Calculations on a Sn dopant on a Si site in low quartz (silicon dioxide) (net charge 0 e) with r²SCAN (remark: such values missed their lab check; the frozen core may make Si's shifts 10 to 20% too large) yield an initial-state Si 2p core-level binding-energy shift relative to the perfect crystal, averaged over 4 atoms 3.2 Å from the defect center of -0.15 eV.